First-principles data

bct tin (I4/mmm) was studied in r2SCAN+rVV10, where its magnetic moment equals 0.00 μB per atom.
CeZr7O16 (P-42m) was studied in DFT (r2SCAN), where its magnetic moment equals 0.00 μB per atom.